Q: What does r2SCAN meta-GGA give for Ba3Lu2O5Se (P4/mmm, No. 123)?
A: The conduction-band effective mass is 0.54 m_e.

Task: estimate the r2SCAN+rVV10 result for C15H13NO4 (P-1, No. 2).
Answer: conduction-band effective mass 5.10 m_e

Q: What does r2SCAN meta-GGA give for Rb3ScCr2S6 (C2/m, No. 12)?
A: The conduction-band effective mass is 2.40 m_e.

Task: estimate the r2SCAN+rVV10 result for rubidium germanium iodide (RbGeI3) (Pnma, No. 62).
Answer: conduction-band effective mass 0.51 m_e

Task: estimate the r2SCAN meta-GGA result for beta-quartz germanium dioxide (P6222, No. 180).
Answer: conduction-band effective mass 0.41 m_e

Task: estimate the r2SCAN+U result for InVF4 (C2/c).
Answer: conduction-band effective mass 24.00 m_e

Q: What does r2SCAN+rVV10 give for C13H13ClO5 (C2, No. 5)?
A: The conduction-band effective mass is 34.00 m_e.

Q: What does r2SCAN+rVV10 give for Na3Dy2AcTe6 (C2/m, No. 12)?
A: The conduction-band effective mass is 0.47 m_e.

Q: What does r2SCAN meta-GGA give for CdZnO2 (Pc)?
A: The conduction-band effective mass is 0.16 m_e.

Q: What does r2SCAN+rVV10 give for Ga2SeS2 (I41md, No. 109)?
A: The conduction-band effective mass is 0.50 m_e.

Task: estimate the r2SCAN+U+rVV10 result for Tl2CoBr2F2 (C2/m, No. 12).
Answer: conduction-band effective mass 18.00 m_e

Task: estimate the r2SCAN+rVV10 result for CsK2TeF (P4/mmm, No. 123).
Answer: conduction-band effective mass 0.33 m_e

Task: estimate the r2SCAN+rVV10 result for CuAu-ordered copper aluminum diselenide.
Answer: conduction-band effective mass 0.23 m_e

Q: What does r2SCAN meta-GGA give for LaEuZr2O7 (Imma)?
A: The conduction-band effective mass is 25.00 m_e.

Q: What does r2SCAN meta-GGA give for RaMg2S3 (Immm)?
A: The conduction-band effective mass is 0.46 m_e.

Task: estimate the r2SCAN meta-GGA result for KLi2ScCl6 (R3, No. 146).
Answer: conduction-band effective mass 24.00 m_e

Q: What does r2SCAN meta-GGA give for K6TlF12 (R-3, No. 148)?
A: The conduction-band effective mass is 16.00 m_e.

Q: What does r2SCAN meta-GGA give for Hg2Zn2O2(SO4)2·H2O (Pbcm, No. 57)?
A: The conduction-band effective mass is 0.52 m_e.

Q: What does r2SCAN+rVV10 give for BaSe2F10 (C2/c, No. 15)?
A: The conduction-band effective mass is 3.10 m_e.

Q: What does r2SCAN+rVV10 give for K3Sc2CrSe6 (C2/m, No. 12)?
A: The conduction-band effective mass is 3.50 m_e.

Task: estimate the r2SCAN meta-GGA result for KTl (Cmce).
Answer: conduction-band effective mass 0.53 m_e

Task: estimate the r2SCAN+rVV10 result for Ag3HBr4 (P21, No. 4).
Answer: conduction-band effective mass 0.30 m_e

Task: estimate the r2SCAN+rVV10 result for C32H16GeI2N8 (P-1, No. 2).
Answer: conduction-band effective mass 4.20 m_e

Q: What does r2SCAN+U give for AgMoF6 (P-1, No. 2)?
A: The conduction-band effective mass is 9.70 m_e.